B31 manganese phosphide by DFT (PBE) -> density 5.97 g cm⁻³, decomposition energy (negative if stable) -92 meV/atom, atomisation energy per atom 4.31 eV per atom, DOS at E_F 0.56 per eV per atom [experiment: density = 5.71 g/cm³]
NbSiS2Br6 in P-1, no. 2 by r2SCAN+D4 -> E_f -0.95 eV per atom
lithium aluminum chloride in P21/c, no. 14 by r2SCAN+rVV10 -> magnetic moment 0.00 μB per atom
CrV3AsSe3 in Pm, no. 6 by DFT (r2SCAN) -> E_f -0.84 eV per atom
CsSb2F7 in C2/c, no. 15 by DFT (r2SCAN) -> magnetic moment 0.00 μB per atom
calcium carbonate in P6322, no. 182 by optB86b-vdW -> magnetic moment 0.00 μB per atom
MgZn2P2 in P63mc, no. 186 by DFT (r2SCAN) -> density 3.72 g cm⁻³, decomposition energy (negative if stable) 28 meV/atom, atomisation energy per atom 2.74 eV per atom
CdMnSe2 in P3m1, no. 156 by DFT (r2SCAN) -> density 5.01 g cm⁻³, decomposition energy (negative if stable) 12 meV/atom, atomisation energy per atom 3.18 eV per atom